Simulation summary

LDA run on PtMnSe4 [C2/m], 2D form, thickness 1 layer (remark: not the ground state; doubtful: the gap is so narrow that the bands may be crossed or inverted) finished: theoretical VBM–CBM gap = 0.09 eV
HSE12s run on Y4CuSn8 [Pmm2], La substituting for Y (site 2 of 4), 1 in 8 finished: density of electronic states g(E) within roughly 0.4 eV on either side of the Fermi level = 0.310 states/eV per atom
HSE06 run on VNbB (001) [I4/mmm], slab thickness = 19.5 Å finished: density of electronic states g(E) within roughly 0.2 eV on either side of the Fermi level = 0.485 states/eV per atom
PET-OMat-S (machine-learned potential) run on Mg5Pb3S4Se2Te2 [I4mm] finished: V/N = 24.8 Å3/atom
r²SCAN+rVV10 run on Co2Ni [I41/amd], (101) surface, 10.3 Å film finished: density of electronic states g(E) within roughly 0.2 eV on either side of the Fermi level = 0.917 states/eV per atom, spin polarisation of the electronic states near the Fermi level = -62.72 %, maximum site-projected spin moment = 2.092 μB
HISS run on Sn4NiCo (11-20) [R-3m], slab thickness = 8.7 Å (remark: doubtful) finished: density of electronic states g(E) within roughly 0.2 eV on either side of the Fermi level = 0.390 states/eV per atom
PBEsol run on Zr4Co3NiGe4 [I-42m] finished: magnetic moment per atom = 0.05 Bohr magnetons per atom
DD-RSH-CAM run on Tl2GeSe3 [P-1] finished: theoretical largest gap near EF = 1.843 eV, theoretical E_LUMO − E_HOMO = 1.843 eV; vs observed: band gap = 1.7 eV (triclinic)